First-principles data

At the DFT-PBE level, ZnSnN2 [#6] shows a ρ of 6.257 g/cm^3, an average nearest-neighbor distance of 2.046 Å, a cell length a of 5.552 Å, a cell parameter along the b axis of 6.855 Å, a lattice parameter c of 5.915 Å and a conventional unit cell angle β of 90.04 deg.
At the r2SCAN+rVV10 level, HfPtSe4 [#12] shows a ρ of 7.999 g/cm^3, an average nearest-neighbor distance of 2.567 Å, a cell length a of 13.52 Å, a cell parameter along the b axis of 3.725 Å, a lattice parameter c of 6.210 Å and a conventional unit cell angle β of 113.8 deg.
According to DFT-PBE, antifluorite Rb2S (biaxial ε∥ = -2%, (001) plane) has a ρ of 2.917 g/cm^3, an average nearest-neighbor distance of 3.349 Å, a shortest bond length from Rb to its first coordination sphere of 3.349 Å, a longest Rb–X distance (X = first-shell neighbor) of 3.349 Å and a strain along the (001) plane normal of 1.337 %. Measurements on unstrained Rb2S (cubic, Fm-3m) find a density of 2.91 g/cm³ (298 K).
According to DFT-PBE, AlB2-type NbB2 [P6/mmm] has a ρ of 6.838 g/cm^3, an average nearest-neighbor distance of 2.012 Å, a cell length a of 3.108 Å, a lattice parameter c of 3.324 Å and an avg. NN distance at the Nb site (12 neighbors) of 2.446 Å. Experiment gives it a density of 6.97 g/cm³ (hexagonal) and a = 3.089, c = 3.303 Å (AlB2 type (C32), ideal composition, X-ray diffraction).
At the DFT-PBE level, Mo6GaP [Pm-3] shows a ρ of 9.485 g/cm^3, an average nearest-neighbor distance of 2.507 Å, a cell length a of 4.911 Å and an avg. NN distance at the P site (12 neighbors) of 2.739 Å.
According to DFT-PBE, RePdAs [P-62m] has a ρ of 13.52 g/cm^3, an average nearest-neighbor distance of 2.648 Å, a cell length a of 7.417 Å, a lattice parameter c of 2.844 Å and an avg. NN distance at the Re site (13 neighbors) of 2.824 Å.
At the DFT-PBEsol level, Y2Fe2AlSb [#38] shows a ρ of 6.291 g/cm^3, an average nearest-neighbor distance of 2.649 Å, a cell length a of 5.562 Å, a cell parameter along the b axis of 3.914 Å, a lattice parameter c of 10.63 Å and an avg. NN distance at the Fe site (5 neighbors) of 2.529 Å.
According to DFT-PBEsol, LaLuAl2O6 [#155] has a ρ of 7.416 g/cm^3, an average nearest-neighbor distance of 1.976 Å, a cell length a of 5.297 Å, a lattice parameter c of 12.82 Å and an avg. NN distance at the Lu site (3 neighbors) of 2.226 Å.